We ran a photodiode's simulation (drift-diffusion, with HSE06's gap and AMSET on r2SCAN's bands) on As16S17 in P1 (wavelength: 355, thickness: 2000, diameter: 50, bias: 3, gap: HSE06, bands: semilocal) and found that its QE at 355 nm is 100 %.
We ran a photodiode's simulation (drift-diffusion from r2SCAN+rVV10 and HSE06, with an input set by hand) on Ca3ZnTe4 in P-43m (wavelength: 355, thickness: 2000, diameter: 80, bias: 5, gap: HSE06, bands: semilocal, shift: 0.76) (remark: with an input set by hand) and found that its QE at 355 nm is 100 %.
We ran a photodiode's simulation (drift-diffusion, with HSE06's gap and carriers and r2SCAN's spectrum) on Ba3Lu4O9 in R3 (wavelength: 355, thickness: 2000, diameter: 50, bias: 3, gap: HSE06, bands: hse06) and found that its QE at 355 nm is 0.00 % and its efficiency-bandwidth product is 0.00 GHz.